hexagonal NO2 (P6_3mc), element: O by DFT-r2SCAN → average screening-induced shift of the oxygen 1s level 1.76 eV
monoclinic K3CuMo2O8 (C2/c), element: O by DFT-r2SCAN → average screening-induced shift of the oxygen 1s level 1.43 eV